{"formula": "single adatom of Ru on Co(0001) with one quarter of its top-layer sites taken by Zn", "xc": "RPBE", "remark": "the added element's arrangement is assumed", "nearest-neighbour distance to Co at the saddle point for the most facile hop [Å]": 2.24, "hTS of the easiest hop (zero at the clean surface's outermost atom) [Å]": 1.48, "Bader charge at the saddle point of the lowest-barrier hop [e]": -0.13, "unsigned Hirshfeld spin moment of the adatom in the transition state for the easiest hop [Bohr magnetons]": 2.07}